DFT results

With vdW-DF2, we obtain for V2ZnO4 (R3m) (FM ordering) an average DOS within approximately ±0.4 eV of the Fermi level of 0.476 states/eV per atom, a spin polarization near the Fermi level of 97.51 % and a largest atomic spin magnetic moment of 1.857 μ_B. Measurements on V2ZnO4 (spinel) find an ordered moment of 0.6 μB (for V, approximate, below Néel temperature).

Calculations on RuSr2BaSb2O6 (P3m1) (biaxial ε∥ = +2%, (0001) plane) with r²SCAN yield an average DOS within approximately ±0.4 eV of the Fermi level of 0.309 states/eV per atom, an E(ε) − E(0) of 7.429 meV atom⁻¹ and an average in-plane normal stress (+ tensile, − compressive) of 3.750 GPa.

With PBEsol, we obtain for Sn3Cu7Pd2 (Imm2) (constrained to the Ni2Cu7Sn3 lattice) an average DOS within approximately ±0.4 eV of the Fermi level of 0.302 states/eV per atom.

With r²SCAN, we obtain for Al3NiPt2Zr2Hf (Ima2) an average DOS within approximately ±0.4 eV of the Fermi level of 0.384 states/eV per atom.

Calculations on BiBa4O6 (R-3c) (biaxial ε∥ = -1.2%, (10-10) plane) with r²SCAN+D3(BJ)-ATM yield an average DOS within approximately ±0.4 eV of the Fermi level of 0.235 states/eV per atom.

With HSE06, we obtain for SnNi14Mn (P4/mmm) an average DOS within approximately ±0.4 eV of the Fermi level of 0.385 states/eV per atom, a spin polarization near the Fermi level of -41.42 % and a largest atomic spin magnetic moment of 4.019 μ_B.

Calculations on Co4FePtNi12 (P-1) (+2% uniaxial strain along [100], other dimensions held) with HSE06 yield an average DOS within approximately ±0.4 eV of the Fermi level of 0.242 states/eV per atom, a spin polarization near the Fermi level of -13.13 % and a largest atomic spin magnetic moment of 3.368 μ_B.

Calculations on MnGe2 (P4/mmm) (alternating spin-up and spin-down (001) planes) with TM yield an average DOS within approximately ±0.4 eV of the Fermi level of 0.445 states/eV per atom and a largest atomic spin magnetic moment of 0.833 μ_B.

Calculations on Ta2WVS8 (Imm2) (at 1 GPa) with rev-vdW-DF2 yield an average DOS within approximately ±0.4 eV of the Fermi level of 0.568 states/eV per atom.

Calculations on Pt6FeW (P4/mmm) with LDA yield an average DOS within approximately ±0.4 eV of the Fermi level of 0.980 states/eV per atom and a largest atomic spin magnetic moment of 2.987 μ_B.

With r²SCAN, we obtain for AlIrNbLi (P-42m) (biaxial ε∥ = -1.6%, (100) plane) an average DOS within approximately ±0.4 eV of the Fermi level of 0.184 states/eV per atom, an E(ε) − E(0) of 5.820 meV atom⁻¹ and an average in-plane normal stress (+ tensile, − compressive) of -3.986 GPa.

Calculations on GaHf4Se8 (F-43m) (constrained to the Hf4GaS8 lattice) with HSE12 yield an average DOS within approximately ±0.4 eV of the Fermi level of 0.269 states/eV per atom.